When a surface Si atom (bonded to Si and Ge, and to 2 O of the adsorbate; 0.8 Å below the adsorbate-free surface's top heavy atom) beside reacted RuO4 (split into ORu (on Ge and Si), 2 × O (on Ge and Si) and O (on Si)) on clean p(2×2)-reconstructed Si₀.₅Ge₀.₅(100) surface with asymmetric dimers (at a coverage of 0.82/nm²) is calculated with r2SCAN on r2SCAN+rVV10 geometries (remark: one random arrangement of the alloy; other products may be lower), the net Bader charge of the silicon atom in the ground state is 1.69 e and the Bader atomic charge q(Si) in the core-hole final state, hole charge counted is 1.10 e.
We ran LAK on r2SCAN geometries on an In atom (bonded to 7 O at 2.21 to 2.36 Å) in amorphous In-Zn mixed oxide with a molar In-to-Zn ratio of 1:1 (quenched sample no. 7, free of defects) (remark: such values missed their lab check, which had only other elements; a learned potential made the glass) and found that its ¹¹⁵In NMR quadrupolar coupling parameter C_Q is 125 MHz.
When the protolytic elimination of HCl from Nb(NH₂)₂Cl₃ + NH₃ to form Nb(NH₂)₃Cl₂ in the gas phase is calculated with transition-state theory with Eckart tunneling on ωB97M-V//ωB97X-D3(BJ) (remark: this method missed its lab check on rates), the log10 of the reaction efficiency k/k_coll at 100 °C in the high-pressure limit is -9.2, the log10 of the reaction efficiency k/k_coll at 200 °C in the high-pressure limit is -8.3, the log10 of the reaction efficiency k/k_coll at 300 °C in the high-pressure limit is -7.6 and the log10 of the reaction efficiency k/k_coll at 400 °C in the high-pressure limit is -7.2.
When the etch step (*F)(*PH)GaF2 → the surface without it + GaF3(g) (GaF3 leaving; once the site has reacted with 3 HF) on GaP(110) at zero adsorbate coverage (surface unit cell of 1.25 nm²) is calculated with r2SCAN+rVV10 (remark: not checked against measurements; it's only for a move to another site; the saddle may be that of another motion), the barrier height is 0.60 eV, the E_TS − E_products(ads) is 0.54 eV and the overall barrier including desorption (largest rise from any state to a later one) is 2.21 eV.
When an O atom (bonded to 3 In and 1 Ga; 2.69 Å from the defect) at an O vacancy holding two H (charge 0; as two H on metals; the missing O was bonded to 1 In and 2 Ga; nearest metals Ga at 2.0 Å, Ga at 2.2 Å, In at 2.3 Å, Ga at 2.8 Å and Ga at 3.5 Å) in amorphous In-Ga oxide (In:Ga = 1:2) is calculated with LAK on r2SCAN geometries (remark: such values missed their lab check; a learned potential made the glass), the nuclear quadrupole coupling constant C_Q of ¹⁷O is 2.04 MHz.
We ran HSE on a substitutional F impurity at the O site paired with a substitutional Mg impurity at the Ti site in rutile TiO₂ (space group P4₂/mnm) (charge 0, spin 1/2, about C1 symmetry, nucleus: Mg with 1 F at 2.01 Å and 5 O at 2.02 to 2.06 Å, part of the defect, 2.06 Å from the atom with the most spin) (remark: this charge is never the stable one) and found that its e²qQ/h for ²⁵Mg is 4.26 MHz, its asymmetry of the EFG tensor is 0.06, its N↑ − N↓ in the atom's Voronoi cell is -0.003 electrons, its s-orbital spin population in the atom's PAW sphere is -0.001 electrons and its p-projected spin magnetization within the atom's PAW sphere is -0.001 electrons.
When a single Ta adatom on bare MgO(100) is calculated with rev-vdW-DF2 (remark: the same calculation in r2SCAN+rVV10 missed its lab check on metal adatoms; functionals disagree on its spin), the adatom binding energy relative to the free atom (negative = bound) is -1.903 eV.
We ran r2SCAN+rVV10 on F on S's site beside a vacancy of S in the same plane in free-standing monolayer 2H-WS2 and found that its thermodynamically stable charge state with the Fermi level at mid-gap is 0.00 e.